formula	symmetry	system	theory	largest local spin magnetic moment μ_spin [Bohr magnetons]
Gd5Se2O10Br3	C2/m, No. 12	In-for-Se substitution (In_Se), 1 in 4	PBEsol	6.856